According to DFT-r2SCAN, Ca2Pd3Ga (R-3m, rhombohedral) has a mean density of states in a window of roughly ±0.4 eV centred on EF of 0.370 states/eV per atom.
At the DFT-r2SCAN level, the (110) surface plane of ScPtPdIn (F-43m, cubic) (film 4.6 angstroms in thickness) shows an average nearest-neighbor distance ⟨dNN⟩ of 2.663 Å, a geometric slab thickness excluding atomic radii of 2.618 Å and a shortest interatomic distance d_min of 2.607 Å.
At the rVV10 level, a two-dimensional crystal of MgPb2I6 (C2/m, monoclinic) (1-layer-thick film) shows an ionisation energy of 6.25 eV.
At the DFT-HSE06 level, the (110) surface plane of Ti3PN (Cmcm, orthorhombic) (film 6.0 angstroms in thickness) shows an electron work function of 3.55 eV.
At the GAM level, a Sc-for-Nb substitution (ScNb) (next to 3 In, 12 Mn and 1 Nb) in Nb3Mn7FeIn (P3m1, trigonal) (1 out of 9) shows a mean density of states in a window of roughly ±0.4 eV centred on EF of 1.307 states/eV per atom.
At the AM05 level, a Ga-for-Zn substitution (GaZn) in Sr4Zn (I4/mmm, tetragonal) (1 out of 5) shows a mean density of states in a window of roughly ±0.4 eV centred on EF of 0.909 states/eV per atom.
According to DFT-r2SCAN, a Zr-for-Al substitution (ZrAl) in tetragonal Pt3Al (P4/mbm, tetragonal) (1 out of 8) has a substitution energy of -1.14 eV.
According to vdW-DF2, the (100) surface plane of YMnSiN (P4/nmm, tetragonal) (film 5.4 angstroms in thickness) has a mean density of states in a window of roughly ±0.2 eV centred on EF of 0.578 states/eV per atom, a spin polarization around the Fermi energy of -29.60 % and a maximum local spin moment of 2.248 μB.
According to DFT-PBEsol, HfGeN2O (Cc, monoclinic) has a theoretical direct band gap of 3.351 eV.
At the DFT-HSE06 level, a Te-for-Se substitution (TeSe) in plumboselite (Pb3SeO5) (1 out of 4) shows a theoretical largest gap near EF of 3.474 eV and a theoretical ε(lowest unoccupied) − ε(highest occupied) of 3.474 eV.
At the DFT-HSE06 level, the (100) surface plane of Ru2CuAl3 (P4/nmm, tetragonal) (film 10.6 angstroms in thickness) shows an electron work function of 4.91 eV.
At the DFT-HSE06 level, the (100) surface plane of Y4InSe3 (I4/mmm, tetragonal) (film 11.6 angstroms in thickness) (remark: doubtful: it includes the strain energy of another functional's geometry) shows a γ_surf of 0.59 J m⁻².
According to vdW-DF2, a Ga-for-Zn substitution (GaZn) in CoPtZn2 (Fm-3m, cubic) (1 out of 16) (remark: doubtful: it includes the strain energy of another functional's geometry) has a substitution energy of -0.20 eV.
According to DFT (LDA), Ag2ZnAsSe2S2 (C2, monoclinic) has a mean density of states in a window of roughly ±0.4 eV centred on EF of 0.312 states/eV per atom.
At the DFT-PBEsol level, the (110) surface plane of Sc4ZrRh5 (P4/mmm, tetragonal) (film 4.5 angstroms in thickness) (remark: doubtful) shows a mean density of states in a window of roughly ±0.2 eV centred on EF of 0.650 states/eV per atom.
At the DFT-HSE06 level, a Cl-for-S substitution (ClS) (site 2 of 2) in Ge3S2Se (P21/m, monoclinic) (1 out of 8) (remark: doubtful: it includes the strain energy of another functional's geometry) shows a substitution energy of 0.52 eV.